First-principles data

r²SCAN + Boltzmann transport with a constant mean free path gives AgMo₆Te₆ (C2/m, No. 12) (r2SCAN structure, axes b < c < a) (remark: this method missed its lab check; without dispersion, so weakly bound layers or chains may lie too far apart; the mean Hall coefficient's sign depends on the scattering that is assumed; so anisotropic that a polycrystal's value can lie far from the mean) an ordinary ⟨RH⟩ (295 K, B → 0, orientation average) of 7.89 ×10⁻¹⁰ m³/C.

optB88-vdW//rev-vdW-DF2 predicts that the CH₂CH₂CH₂CH₂CH₂ ring adsorbed on Ni(111) (remark: the same calculation in rev-vdW-DF2 missed its lab check on binding energies) has a ΔG_ads (harmonic approximation, 200 °C, 10 Pa) of 0.50 eV, a ΔG_ads (harmonic approximation, 300 °C, 10 Pa) of 0.73 eV and a ΔG_ads (harmonic approximation, 400 °C, 10 Pa) of 0.96 eV.

hybrid DFT (HSE06) predicts that a C atom (bonded to 4 Si at 1.83 to 2.10 Å; 1.3 Å from the defect's centre; 0.7 Å into the 4H-SiC from the interface) at an O vacancy (charge 0; 0.6 Å into the amorphous SiO2 from the interface) in a stack of 4H-SiC(112̄0)/SiO₂ interface structure (remark: one small model of the interface) has a ground-state IAO charge of C of -1.06 e.

transition-state theory on PBE0-D3(BJ) predicts that the gas-phase reaction SiMe(OMe)3 + HF → SiMeF(OMe)2 + MeOH (remark: not checked against measurements; the barrier from the reactants' complex may be much higher) has a log10 of the rate per molecule in s⁻¹ at a co-reactant partial pressure of 100 Pa and 200 °C of -4.0, a log10 of the rate per molecule in s⁻¹ at a co-reactant partial pressure of 100 Pa and 300 °C of -2.9 and a log10 of the rate per molecule in s⁻¹ at a co-reactant partial pressure of 100 Pa and 400 °C of -2.2.

DFT (r2SCAN) gives a Zn atom (bonded to 4 O; 2.40 Å from the defect) at interstitial H (charge -1; as a hydroxyl; nearest metals Ga at 2.3 Å, Zn at 2.4 Å, Zn at 2.7 Å, Zn at 2.8 Å and In at 3.0 Å) in a-InGaZnO (In:Ga:Zn = 1:3:6) (remark: such values missed their lab check; a learned potential made the glass; metals trap two of the electrons, and in HSE06 such forms are almost never as stable as charge +1) a ⁶⁷Zn NMR quadrupolar coupling parameter C_Q of -29.3 MHz and an asymmetry parameter η of the electric field gradient tensor of 0.43.

ωB97M-V//ωB97X-D3(BJ) gives gaseous GaMe2(NMe2) (name: (dimethylamido)dimethylgallium) (remark: the ion is at best metastable) a proportion of Ga 4p character in the extra electron's orbital in the optimised anion structure of 46 %, a proportion of Ga 4s character in the extra electron's orbital in the optimised anion structure of 15 %, a proportion of H 1s character in the extra electron's orbital in the optimised anion structure of 7 %, a proportion of N 2p character in the extra electron's orbital in the optimised anion structure of 7 %, a proportion of C 2p character in the extra electron's orbital in the optimised anion structure of 6 % and a fraction of the relaxed anion's excess-electron orbital outside the occupied free-atom shells of 14 %.

transition-state theory on PBE0-D3(BJ) predicts that the gas-phase reaction SnH3F → SnH2 + HF (remark: not checked against measurements) has a common logarithm of the unimolecular rate coefficient in the high-pressure limit (s⁻¹), 200 °C of -8.7, a common logarithm of the unimolecular rate coefficient in the high-pressure limit (s⁻¹), 300 °C of -4.7 and a common logarithm of the unimolecular rate coefficient in the high-pressure limit (s⁻¹), 400 °C of -1.9.

B2GP-PLYP-D3(BJ)//ωB97X-D3(BJ) predicts that the gas-phase ion-pair formation e⁻ + MoCl4(PMe3) → MoCl4⁻ + PMe3⁺ + e⁻ (remark: not checked against measurements) has a thermochemical threshold Eth(0 K) of 6.62 eV.

r²SCAN+rVV10 predicts that a fully strained (unrelaxed in-plane) epitaxial Ir layer on Mo(110) (3 monolayers) has a vacuum level relative to the Fermi level of 5.51 eV, a minimum first-layer–substrate Mo distance of 2.68 angstrom, a Bader charge per atom in the first layer of -0.37 e, a magnitude of the topmost atomic layer's Hirshfeld magnetic moment per atom (spin only) of 0.36 Bohr magnetons and a top-layer d-band center, εd − EF of -2.05 eV.

hybrid DFT (HSE06) predicts that a Ta-for-Zn substitution in ZnInGaO₄ (R3m, No. 160) (with the pure elements as reservoirs) (remark: a hybrid suits this metal reservoir poorly; not checked against measurements) has a midgap formation energy of -5.68 eV, an equilibrium charge state for a mid-gap Fermi level of 3 e and a formation energy (charge +3, Fermi level at VBM) of -10.24 eV.

transition-state theory on HSE06-D3(BJ)//r²SCAN+rVV10 with a CCSD(T) cluster correction predicts that the reaction GeH4(g) → GeH3* + H* (dissociative adsorption) at the two atoms of one dimer (bare Si and bare Si) on otherwise Br-covered Si(001)-2×1 (2.36 nm² cell) (remark: r2SCAN+rVV10 missed its lab check on barriers) has a log10(k/s⁻¹) from the adsorbed state at 800 °C of 10.8 and a log10(k/s⁻¹) from the adsorbed state at 1000 °C of 11.1.

DFT (PBEsol) gives cobalt-doped ZrO₂ in the polar Pca2_1 phase, Co on 6.25% of cation sites with compensating V_O on 3.12% of O sites (stress-free, one quasi-random Zr30Co2O62 cell, uniform polarization reversal with the polar and spacer layers swapping roles) (remark: not checked against measurements) a barrier height for polarization switching of 45.2 meV per formula unit, a ΔE between final and initial polarization states, E_final − E_initial, with dopants kept on their original sites of 40.9 meV per formula unit and a Ps along c (ΔP/2) of 45.5 μC/cm2.

optB88-vdW//r²SCAN+rVV10 gives MoCl5 adsorbed on a full inhibitor layer of N,N-dimethylaniline (bound by PhNMe2 → C8H10N* + ½ H2; 2.0 per nm²), less one molecule per cell, on bare W(110) (1.48 nm² cell) (remark: not checked against measurements) a ΔE_ads for the molecularly adsorbed state (negative = stable) of -6.27 eV.

DLPNO-CCSD(T)/CBS//B3LYP-D4 plus ωB97M-V/SMD solvation with no outer waters and a literature proton hydration energy gives the aqueous equilibrium [Ru(C2H3N3)(H2O)5]²⁺ ⇌ [Ru(C2H2N3)(H2O)5]⁺ + H⁺ (ligand, in any protonation state: 1,2,4-triazole) (remark: the same calculation in ωB97M-V/SMD missed its lab check; the method's mean absolute error on like measurements is 4.4 log units) a pKa value at 25 °C of 6.3.

HSE06 on r²SCAN+rVV10 geometries predicts that In-substituted wurtzite Al₀.₈₃Sc₀.₁₇N (2.08% cation-site substitution) (stress-free, one quasi-random Al39Sc8InN48 cell, uniform polarization reversal through the layered hexagonal structure) (remark: not checked against measurements) has a barrier height for polarization switching of 160.0 meV per formula unit.

hybrid DFT (HSE06) predicts that Re on Mo's site beside O on S's site in free-standing monolayer 2H-MoS2 (remark: such values missed their lab check) has an ε(+/0) − Ev of 1.49 eV, an Ec − ε(+/0) of 0.73 eV and a (+1/0) charge transition level relative to the vacuum level of -4.89 eV.

DFT (r2SCAN) gives an O atom (bonded to 1 Ga and 3 Zn; 2.98 Å from the defect) at an O vacancy holding one H (charge +1; as H on metal; the missing O was bonded to 3 Ga; nearest metals Ga at 1.7 Å, Ga at 2.0 Å, Ga at 2.7 Å, Zn at 3.2 Å and Zn at 3.2 Å) in a-GaZnO (Ga:Zn = 1:1) (remark: such values missed their lab check; a learned potential made the glass) an electric quadrupole coupling constant C_Q of the O-17 nucleus of 2.39 MHz and an asymmetry parameter η of the electric field gradient tensor of 0.61.

RPBE//rev-vdW-DF2 gives the surface reaction Si₂H₆(ads) + Cl(ads) → SiH₃SiH₂(ads) + HCl(ads) on Ni/Si-terminated NiSi(111) (remark: not checked against measurements) a ΔEr (each adsorbed species calculated separately) of 0.41 eV.

DD-RSH-CAM gives a P-for-N substitution in ScAl₇N₈ (Cm, No. 8) (an ordered alloy, on the 2a site with 4 Al neighbours at a mean 1.94 Å) a ZPL energy for electron capture by the +1 charge state of 4.42 eV, a dFC (electron capture, initial charge state +1) of 0.91 eV, a mean phonon energy ħω for electron capture at q = +1 of 60 meV, a lower limit of the Huang-Rhys parameter for electron capture at q = +1 of 15.0, a classical electron capture barrier ΔEb (initial charge +1) of 3.42 eV and a free-to-bound emission peak (radiative electron capture, initial q = +1) of 3.52 eV.

r²SCAN+rVV10 predicts that H2O adsorbed on a full inhibitor layer of acetic acid (bound by AcOH + OH* → C2H3O2* + H2O; 4.5 per nm²) on hydroxylated m-ZrO₂(1̄11) with 4.5 bridging OH/nm² (1.33 nm² cell) (remark: this method missed its lab check on layers' densities and losses) has a ΔE_ads for the molecularly adsorbed state (negative = stable) of -1.24 eV.

CCSD(T)//ωB97X-D3(BJ) gives gaseous CClBr2I (name: dibromochloroiodomethane) (remark: not checked against measurements; the ion is at best metastable) an adiabatic ionization energy (AIE) including structural rearrangement of the cation of 9.59 eV.

DLPNO-CCSD(T)/CBS//B3LYP-D4 plus ωB97M-V/SMD solvation with no outer waters predicts that the reaction [Pb(H₂O)₆]²⁺ + C₃H₄N₂ ⇌ [Pb(C₃H₄N₂)(H₂O)₃]²⁺ + 3 H₂O in aqueous solution (ligand, in any protonation state: imidazole) (remark: the same calculation in ωB97M-V/SMD missed its lab check; the method's mean absolute error on like measurements is 9.5 log units) has a log10 of the stability constant at 25 °C of 4.6.

LC-ωPBE predicts that a Si dangling bond with three Si back-bonds in the near-interface region of Si(001) covered by Al₂O₃ (0.9 Å into the Si from interface 1, the upper (001) face of Si against Al2O3, total charge 0, reaction: Si• + H2O → Si-OH + H) (remark: one path at one site in one model; the bonds that change differ from those named; the released atom ends up bonded, not free; not checked against measurements) has an ETS − E(DB⁰) − E(H₂O, gas) of 0.48 eV and an energy of the final state with respect to the neutral dangling bond plus free H₂O of -1.81 eV.

optB88-vdW//rev-vdW-DF2 gives Ru(101̄1) with adsorbed Ru(CH₂CHCHCH₂) (remark: the same calculation in rev-vdW-DF2 missed its lab check) a formation energy referenced to solid Ru and gas-phase CH₄ and H₂ of 2.97 eV.

r²SCAN+rVV10 predicts that a C atom (in C2H7NSi; bonded to 3 H and N; one of 2 alike) of the adsorbed product of the step O-H* + O-SiH(NMe2)2* → (O)2SiH(NMe2)* + HNMe2 (earlier: SiH(NMe2)3 binds at O-H and loses NMe2 as HNMe2) on amorphous SiO2 with 4.1 OH per nm² (coverage 0.69 per nm²) (remark: one small patch, and a learned potential made the glass; the surface is metastable, as it has a lower form; the product may have lower forms) has a smallest bonded C–H distance of 1.09 angstrom, a largest bond length d(C–H) of 1.10 angstrom, a carbon–nitrogen bond length of 1.45 angstrom and a height above the topmost non-hydrogen atom of the adsorbate-free surface of 2.6 angstrom.

r²SCAN on r²SCAN+rVV10 geometries gives a free-standing (001) film of 6 cation layers cut from tetragonal (P42/nmc) HfO2 (indexed on a 3.6 × 3.6 × 5.2 Å cell, with 1 H2O taken up on each face per 25 Å² cell) (remark: not checked against measurements; the film left that phase as it relaxed, and what it became depends on the search; sensitive to the arrangement of H) an absolute electrostatic potential energy difference between the vacuum regions on either side of the slab of 0.00 eV.

DFT (r2SCAN) predicts that an O atom (bonded to 3 In and 1 Ga; 3.31 Å from the defect) at interstitial H (charge -1; as a hydroxyl; nearest metals In at 2.7 Å, In at 2.7 Å, In at 2.9 Å, In at 3.0 Å and Ga at 3.0 Å) in a-InGaZnO (In:Ga:Zn = 3:1:1) (remark: such values missed their lab check; a learned potential made the glass; metals trap two of the electrons, and in HSE06 such forms are almost never as stable as charge +1) has an electric quadrupole coupling constant C_Q of the O-17 nucleus of -1.40 MHz and an asymmetry parameter η of the electric field gradient tensor of 0.62.

DFT (r2SCAN) gives a Zn atom (bonded to 4 O; to 5 O without the defect; 3.36 Å from the defect) at interstitial H (charge -1; as H on metal; nearest metals Ga at 1.6 Å, Ga at 2.4 Å, Ga at 2.7 Å, Ga at 2.8 Å and Zn at 3.4 Å) in a-InGaZnO (In:Ga:Zn = 1:2:1) (remark: such values missed their lab check; a learned potential made the glass; usually not the lowest form at this charge) a ⁶⁷Zn NMR quadrupolar coupling parameter C_Q of -27.6 MHz and an asymmetry parameter η of the electric field gradient tensor of 0.57.

r²SCAN with HSE06 band edges predicts that Sn on Al's site in YAG (Y3Al5O12) (Ia-3d) (on the 16a site with 6 O neighbours at a mean 1.92 Å, with chemical potentials relative to the elements of 0 eV for Sn and 0 eV for Al) (remark: not checked against measurements) has a formation energy (charge +1, Fermi level at VBM) of 0.94 eV, a formation energy (charge -1, Fermi level at VBM) of 11.86 eV and a midgap formation energy of 4.07 eV.

r²SCAN with HSE06 band edges gives an interstitial Ar atom in β-Si₃N₄ (P6₃/m, No. 176) (in the growth that favours it most, with chemical potentials relative to the elements of 0 eV for Ar) (remark: a lower state may be missing; not checked against measurements) a formation energy (charge 0, Fermi level at VBM) of 3.50 eV and a midgap formation energy of 3.50 eV.

DFT (PBEsol) gives Mg-substituted wurtzite ZnO (66.7% cation-site substitution) ((0001) film at -1% biaxial strain, one quasi-random Mg32Zn16O48 cell, single domain) (remark: not checked against measurements) an elastic stiffness C11 of 197 GPa, an elastic stiffness C12 of 112 GPa, an elastic stiffness C13 of 98 GPa, an elastic stiffness C33 of 181 GPa and an elastic stiffness C44 of 44 GPa.

rev-vdW-DF2 predicts that SiHCl₃ on Si-terminated TaSi₂(101̄2) (remark: this method missed its lab check; some starts fell apart, so it may be short-lived) has an Ead (negative = bound) of -0.40 eV and an energy of formation from HCl(g), SiH₄(g) and H₂(g) of -2.82 eV.